compound & space group & case & method & remark & result & experiment \\
\hline
weissbergite (thallium antimony sulfide) & P$\bar{1}$, no. 2 & - & r2SCAN+rVV10 shifted to the HSE06 gap & - & refractive index at 589 nm for light polarized at 13° to b 3.34; refractive index n for 589 nm light polarised nearly normal to the b–c plane 3.53; refractive index n in the crystallographic c direction at λ = 589 nm 4.13 & - \\
BaSrNp$_{2}$O$_{6}$ & Cmmm, no. 65 & - & r2SCAN+U & - & average volume per atom 16.7 Å³/atom & - \\
NaLiPu2Br8 & P2/m & - & r2SCAN+U & - & Li NQCC (absolute value) 0.086 MHz; position of the highest-frequency peak in the lithium NQR spectrum 0.043 MHz & - \\
La$_{7}$Co$_{2}$In$_{2}$ & Cmmm, no. 65 & - & r²SCAN & - & real part of the dielectric function at 633 nm -0.84; imaginary part of the relative permittivity at 633 nm 20 & - \\
Ca5GeSi2 & I4/mcm & - & r²SCAN & - & ⟨q$_{Bader}$⟩(Ca) 1.32 e; ⟨q$_{Bader}$⟩(Ge) -2.64 e; ⟨q$_{Bader}$⟩(Si) -1.97 e & - \\
Cu$_{6}$IrO$_{8}$Br & Fm$\bar{3}$m, no. 225 & - & r²SCAN & - & bulk elastic modulus 175 GPa & - \\
Sc$_{4}$Ru$_{2}$ZnSn & R$\bar{3}$m, no. 166 & - & r²SCAN & - & enthalpy of formation -0.55 eV atom⁻¹ & - \\
ZrCuGa & Imm2, no. 44 & - & r²SCAN & - & Ga 4p electron count per atom (filled states) 2.6; occupied Ga 4p band centre relative to E$_{F}$ -2.59 eV & - \\
LaYCuAg & F$\bar{4}$3m, no. 216 & - & r²SCAN & - & Im ε$_{inter}$ at ħω = 0.5 eV 48; Im ε$_{inter}$ at ħω = 0.75 eV 44; Im ε$_{inter}$ at ħω = 1 eV 32; Im ε$_{inter}$ at ħω = 1.25 eV 16; Im ε$_{inter}$ at ħω = 1.5 eV 11; Im ε$_{inter}$ at ħω = 2 eV 7.5 & - \\
Hf$_{2}$In & P6$_{3}$/mmc, no. 194 & - & r²SCAN & - & average atomic basin volume of hafnium from Bader analysis 19.3 Å³; average atomic basin volume of indium from Bader analysis 26.1 Å³ & - \\
ScVFe & Imma & - & r²SCAN & - & logarithmic volume derivative of the magnetic moment 1.59; bulk modulus 98.9 GPa & - \\
YBi$_{3}$Ru$_{4}$O$_{14}$ & R$\bar{3}$m, no. 166 & - & r²SCAN & - & ⟨q$_{Bader}$⟩(Y) 2.27 e; ⟨q$_{Bader}$⟩(Bi) 2.00 e; ⟨q$_{Bader}$⟩(Ru) 1.87 e; ⟨q$_{Bader}$⟩(O) -1.12 e & - \\
Sc$_{6}$SbTe$_{2}$ & Pnma, no. 62 & - & r²SCAN & - & magnetic polarization J 0.031 T; DOS spin polarization at E$_{F}$ 19 % & - \\
K$_{3}$CePa$_{3}$Se$_{8}$ & R$\bar{3}$m, no. 166 & - & r2SCAN+rVV10 & - & enthalpy of formation -1.67 eV atom⁻¹ & - \\
ScCoZn$_{3}$ & P$\bar{1}$, no. 2 & - & r²SCAN & - & magnetic polarization J 0.080 T; DOS spin polarization at E$_{F}$ -23 % & - \\
Bi4Te3 & R-3m & - & r2SCAN+rVV10 & - & first-neighbor distance r(Bi–Bi) 3.05 Å; nearest-neighbour bond length d(Bi–Te) 3.07 Å & - \\
CaInBi2 & P4/mmm & - & r2SCAN+rVV10 & metallic, and in good metals electrons carry most of the heat & B/G ratio 2.62; speed of longitudinal sound waves 2.64 km/s; transverse speed of sound 1.33 km/s; mean sound velocity v$_{m}$ 1.49 km/s; Θ$_{D}$ 143 K; minimum phonon thermal conductivity 0.31 W m-1 K-1 & - \\
Pd$_{5}$Pt$_{6}$Zn & Immm, no. 71 & - & r²SCAN & - & G-modulus 59.5 GPa; elastic modulus 164 GPa; Poisson ratio (ν) 0.38; mass density 16.4 g/cc; bulk modulus 223 GPa; universal anisotropy index (5G_V/G$_{R}$ + K$_{V}$/K$_{R}$ − 6) 0.75 & - \\
BaCaMnTe$_{3}$ & Pnma, no. 62 & - & r2SCAN+rVV10 & - & nearest-neighbour bond length d(Mn–Te) 2.66 Å; nearest-neighbour bond length d(Ca–Te) 3.34 Å; nearest-neighbour bond length d(Ba–Te) 3.43 Å & - \\
Mn2Ti3O8 & C2/m & - & HSE & - & calculated E$_{g}$ 2.95 eV & - \\
SnTaNbO$_{6}$ & P$\bar{3}$1c, no. 163 & - & r2SCAN shifted to the HSE06 gap & - & n$_{∞}$ 2.32; high-frequency dielectric constant 5.40; n(589 nm) 2.45; birefringence in the long-wavelength limit 0.030; birefringence Δn at 589 nm 0.008; direct optical absorption onset E$_{onset}$ at 1 μm⁻¹ 2.93 eV & - \\
C$_{30}$H$_{40}$CoN$_{6}$ & P$\bar{1}$, no. 2 & - & r2SCAN+rVV10 & - & average volume per atom 8.8 Å³/atom & - \\
Hf$_{2}$VCr$_{3}$ & R$\bar{3}$m, no. 166 & - & r²SCAN & - & average volume per atom 15.5 Å³/atom & - \\
LaNiGeSi2 & I4mm & - & r²SCAN & - & La 5d electron count per atom (filled states) 2.3; occupied La 5d band centre relative to E$_{F}$ -3.70 eV; La 4f electron count per atom (filled states) 0.3; occupied La 4f band centre relative to E$_{F}$ -1.94 eV; Ni 3d electron count per atom (filled states) 8.9; occupied Ni 3d band centre relative to E$_{F}$ -2.82 eV & - \\
Cd2(AsO4)F & C2/c & - & r2SCAN shifted to the HSE06 gap & - & direct optical absorption onset E$_{onset}$ at 1 μm⁻¹ 4.45 eV; calculated onset–gap separation (E$_{onset}$ − E$_{gap}$) 0.76 eV; direct optical absorption onset E$_{onset}$ at 10 μm⁻¹ 5.26 eV; coefficient of direct absorption for 589 nm light 0.00 per μm; ideal solar cell efficiency η (thickness L = 0.5 μm, direct absorption) 0.0 % & - \\
Rb3LuSb2O6 & P-3m1 & - & r²SCAN & - & average atomic basin volume of rubidium from Bader analysis 24.8 Å³; average atomic basin volume of lutetium from Bader analysis 12.0 Å³; average atomic basin volume of antimony from Bader analysis 27.1 Å³; average atomic basin volume of oxygen from Bader analysis 16.1 Å³ & - \\
orthorhombic lithium thioindate & - & - & r²SCAN & - & G-modulus 17.7 GPa; elastic modulus 46.2 GPa; Poisson ratio (ν) 0.31; mass density 3.37 g/cc; bulk modulus 39.6 GPa; universal anisotropy index (5G_V/G$_{R}$ + K$_{V}$/K$_{R}$ − 6) 0.15 & density = 3.44 g/cm³ (single crystal, annealed, rose-coloured) \\
Ce(SO$_{4}$)(OH) & P2$_{1}$/c, no. 14 & - & r2SCAN+U & - & bulk elastic modulus 82 GPa & - \\
Sc$_{6}$C$_{3}$S & P2$_{1}$/m, no. 11 & - & r²SCAN & - & ⟨q$_{Bader}$⟩(Sc) 1.52 e; ⟨q$_{Bader}$⟩(C) -2.29 e; ⟨q$_{Bader}$⟩(S) -1.60 e & - \\
Ni$_{3}$AsS & Pmc2$_{1}$, no. 26 & - & r²SCAN & elastically unstable & elastic stiffness constant C$_{11}$ 189 GPa; elastic stiffness constant C$_{12}$ 120 GPa; elastic stiffness constant C$_{13}$ 112 GPa; elastic stiffness constant C$_{22}$ 216 GPa; elastic stiffness constant C$_{23}$ 87.6 GPa; elastic stiffness constant C$_{33}$ 175 GPa & - \\
UH4I5 & I4 & - & r2SCAN+rVV10 & - & effective mass of holes in the a–b plane 4.9 m_e; hole effective mass along [001] 2.0 m_e & - \\
MnRu$_{2}$ & Cm, no. 8 & 99Ru nuclear gamma resonance (NGR) spectrum & r²SCAN & - & average Mössbauer isomer shift (IS) referenced to ruthenium metal 0.03 mm/s & - \\